We ran HISS on Heusler YCu2In(110) (Fm-3m) (6.9 Å thick layer) and found that its calculated electronic band gap is 0.00 eV.